First-principles data

compound; space group; method; remark; result
PdP2; C2/c; HSE06 + spin-orbit coupling; -; "undoped conductivity over relaxation time (best conducting, 600 K) 0.0019 ×10¹⁸ per Ω m s; undoped conductivity over relaxation time (best conducting, 900 K) 0.078 ×10¹⁸ per Ω m s; undoped conductivity over relaxation time (second, 600 K) 0.00091 ×10¹⁸ per Ω m s; undoped conductivity over relaxation time (second, 900 K) 0.041 ×10¹⁸ per Ω m s; undoped conductivity over relaxation time (third, 600 K) 0.00052 ×10¹⁸ per Ω m s; undoped conductivity over relaxation time (third, 900 K) 0.025 ×10¹⁸ per Ω m s"
TlBa2SbO6; #225; HSE06 + spin-orbit coupling; -; undoped conductivity over relaxation time (600 K) 0.00032 ×10¹⁸ per Ω m s
Ag3InAl2Se6; #82; r2SCAN + spin-orbit coupling; The undoped crystal's own electrons and holes change the coefficient by 10 μV/K or more up to 10¹⁸ per cm³ at 900 K, and the second set's often at heavier doping and lower temperature too. Those values hang on the gap, and on giving electrons and holes the same relaxation time. r2SCAN usually makes a gap too narrow. HSE06 gives these bands a gap of 1.75 eV; "undoped conductivity over relaxation time (a, 600 K) 3.3e-05 ×10¹⁸ per Ω m s; undoped conductivity over relaxation time (c, 600 K) 3.4e-05 ×10¹⁸ per Ω m s"
BiScS3; #11; HSE06 + spin-orbit coupling; -; "undoped conductivity over relaxation time (best conducting, 600 K) 1.6e-05 ×10¹⁸ per Ω m s; undoped conductivity over relaxation time (second, 600 K) 1.2e-05 ×10¹⁸ per Ω m s; undoped conductivity over relaxation time (third, 600 K) 3e-06 ×10¹⁸ per Ω m s"